chalcopyrite MgSiAs2 (temperature: 300, mass of: Mg, mass: 112.4) was studied in Boltzmann equation in r²SCAN, with Mg's mass set to 112.4, where its relative coherence contribution to the lattice thermal conductivity at room temperature (BTE, r2SCAN, one element's mass changed) equals 0.96 %, its four-phonon scattering fraction for heat-carrying modes at room temperature from the Boltzmann transport equation with r2SCAN and an altered atomic mass for one element equals 8.5 %, its Λ50 at room temperature (phonon BTE, r2SCAN, mass of one element changed) equals 250.9 nm, its lattice thermal conductivity along the a axis at room temperature from the Boltzmann transport equation in r2SCAN with the atomic mass of one element changed equals 10.76 W/mK, its phonon thermal conductivity along the b axis at room temperature from r²SCAN Boltzmann transport calculations with the mass of one atomic species modified equals 10.76 W/mK and its c-axis lattice thermal conductivity at room temperature from the Boltzmann transport equation in r2SCAN with the atomic mass of one element altered equals 9.61 W/mK.
Within HSE06, Ta2Sr3O8 (I41/a) is found to have a calculated band gap Eg of 5.75 eV.